First-principles data

When ZnGeN2 (I-42d) (+1% biaxial strain in the (001) plane) is calculated with r²SCAN, the strain normal to the (001) plane is -1.136 %. We ran LDA on the Cu-Ni-Sn compound CuNiSn₄ (R-3m) and found that its density of states within about 0.2 eV of the Fermi level is 0.375 states/eV per atom. When Rb₂SF₄Br₂ (I4/mmm) is calculated with vdW-DF3-opt2 (remark: doubtful), the electron effective mass is 0.39 m_e. When ordered GaTe₀.₅Se₀.₅ (R-3m) is calculated with HSE, the formation energy is -0.29 eV/atom.